Calculated properties

## 4H-SiC, Ba replacing C, lattice site of multiplicity 2 and Wyckoff letter b, bonded to 4 Si, bond lengths averaging 1.88 Å
HSE06 results
distance from the Ba atom to its nearest neighbour, Si (charge +5): 2.70 Å
displacement of the Ba atom from the lattice site (charge +5): 0.04 Å
distance from the Ba atom to its nearest neighbour, Si (charge +4): 2.69 Å
displacement of the Ba atom from the lattice site (charge +4): 0.12 Å
distance from the Ba atom to its nearest neighbour, Si (charge +3): 2.72 Å
displacement of the Ba atom from the lattice site (charge +3): 0.06 Å

## gas-phase reaction GeF4 + H2O → GeF3(OH) + HF
ωB97M-V//PBE0-D3(BJ) results
remark: not checked against measurements
reaction enthalpy at 298 K: 12.0 kJ/mol
Gibbs energy of reaction at 298 K and 1 bar: 6 kJ/mol
Gibbs energy of reaction at 500 K and 1 bar: 3 kJ/mol
Gibbs energy of reaction at 700 K and 1 bar: -1 kJ/mol